DFT results

## Ra2FeGeO6 [Pmc21, #26]
r2SCAN+U results
V/N: 16.6 A^3/atom

## K2CuP [Cmcm, #63]
GGA-PBE results
V/N: 26.9 A^3/atom